- amorphous SiO2 with 4.1 OH/nm², band of the bend of OH bonded to Si (mixed with the Si-O stretch of OH bonded to Si; the 2nd highest in wavenumber of 3 such; one mode per cell) at the reacting site before the step O-H* + (O)2Hf(NEtMe)2* → (O)3Hf(NEtMe)* + HNEtMe (earlier: Hf(NEtMe)4 binds at O-H and loses NEtMe as HNEtMe, then the grafted group loses NEtMe as HNEtMe to another O-H), 1.5 nm² cell: r²SCAN+rVV10 (remark: not checked against measurements; one small patch, and a learned potential made the glass) out-of-plane IR intensity per cell 1.3 km/mol
- Mo(110), with half a layer of O in threefold hollows (2×1), O atom (bonded to C, and to 2 Mo of the surface; one of 2 alike) of intact adsorbed tricarbonyl(1,3-cyclohexadiene)ruthenium, coverage 0.89 per nm²: RPBE ΔSCF on r²SCAN+rVV10 geometries (remark: not checked against measurements; a bond of the surface opens) core-level O 1s binding-energy shift (relative to O bonded to C in gaseous Ru(chd)(CO)3, after adding the adsorbate-free surface's work function) -2.61 eV
- diamond-cubic germanium (Fd-3m, #227), nitrogen-vacancy complex (N_{Ge}–V_{Ge}), in its lowest form at each charge: DFT (r2SCAN) (remark: the spin is unsure) transition level ε(-/2-) measured from the VBM 0.29 eV, d(E_T − E_V)/dp, -1/-2 level -2 meV/GPa, pressure coefficient of the energy separation from the (-1/-2) level up to the CBM 49 meV/GPa
- the gas-phase dissociative electron attachment e⁻ + MnCp(CO)(OH2) → MnCp(CO)⁻ + H2O: r²SCAN-D4//ωB97X-D3(BJ) (remark: not checked against measurements; a ground state's spin is unsure) thermochemical threshold at 0 K -0.64 eV
- gold (111) surface, bare before adsorption, with 10.3 × 10¹⁴ Cl atoms/cm² adsorbed, 0.87 nm² cell: rev-vdW-DF2//r²SCAN+rVV10 (remark: a rebuilt layer, which a real surface needn't reach; r2SCAN+rVV10 missed its lab check on level shifts) vacuum level relative to the Fermi level 7.13 eV, modification-induced work function change, ΔΦ 1.68 eV
- diffusion of the pair of substitutional Cl and a vacancy on Cu sites along the Σ5 (310)[001] symmetric tilt grain boundary in θ-CuAl2: DFT (PBEsol) (remark: not checked against measurements; a path might leave an antisite behind; the defect's lowest form includes an antisite, and might come apart; a lower path may exist) lowest-direction migration energy relative to bulk 0.21 eV, migration barrier in the easiest direction minus the bulk's, plus the segregation energy -0.81 eV
- amorphous In-Ga-Zn-O (In:Ga:Zn = 2:3:1), In atom (with a share of the trapped electrons; neighbours O at 2.17, 2.21, 2.23 and 2.28 Å; nearest metal In at 2.85 Å; 1.71 Å from the defect) at an O vacancy (charge 0; the missing O was bonded to 3 In and 1 Ga; nearest metals In at 1.7 Å, In at 2.3 Å, Ga at 2.5 Å, Ga at 2.8 Å and In at 2.8 Å): LAK ΔSCF on r²SCAN geometries (remark: not checked against measurements; a learned potential made the glass) indium 3d core-level binding energy minus its mean value in the film without defects -0.45 eV
- amorphous In-Ga-Zn oxide (In:Ga:Zn = 3:1:2), O atom (bonded to 3 In and 1 Zn; 3.29 Å from the defect) at interstitial H (charge +1; as a hydroxyl; nearest metals Zn at 2.5 Å, In at 2.5 Å, In at 2.8 Å, In at 2.9 Å and Ga at 2.9 Å): DFT (r2SCAN) (remark: not checked against measurements; a learned potential made the glass; without the cell's charged background, about 0.2 eV higher per unit of positive charge; with the core hole its sign may differ) O 1s BE shift (initial state only) vs. mean O BE of the defect-free film 0.26 eV, initial-state contribution to the O 1s binding energy shift, referenced to the same atom with no defect present 0.04 eV
- palladium cluster (n = 5) on a bare RuAl(110) substrate, unreacted with the surface: r²SCAN+rVV10 (remark: this method missed its lab check; the program warned about an electronic state; the slab's magnetism may be an artefact) total energy difference, heaped or upright configuration minus flat-lying configuration 1.69 eV
- P vacancy with added F near the interface of pseudomorphic In0.5Ga0.5As on InP(001), 2.3 Å into the InP from interface 1: hybrid DFT (HSE06) (remark: one site in one model) net spin moment, q = 0 0.00 μB, minimum bond length at the F atom (F–In bond), charge state 0 2.206 Å, IAO partial charge on F (charge state 0) -0.56 e
- amorphous In-Ga-Zn-O (In:Ga:Zn = 10:1:1), O atom (bonded to 4 In; 3.91 Å from the defect) at an O vacancy (charge +2; the missing O was bonded to 2 In and 1 Zn; nearest metals Zn at 1.7 Å, In at 2.5 Å, In at 2.6 Å, In at 3.4 Å and In at 3.5 Å): DFT (r2SCAN) (remark: not checked against measurements; a learned potential made the glass; without the cell's charged background, about 0.2 eV higher per unit of positive charge; with the core hole its sign may differ) O 1s BE shift (initial state only) vs. mean O BE of the defect-free film 0.57 eV, initial-state contribution to the O 1s binding energy shift, referenced to the same atom with no defect present -0.07 eV
- an extra Ni atom in amorphous GeSe, charge +1, mean over cells: r²SCAN+rVV10 on r²SCAN geometries (remark: not checked against measurements; a learned potential made the glass; charge or spin leaves the guest in some cells) diffusion barrier for 10 Å of travel starting at the global-minimum site 1.37 eV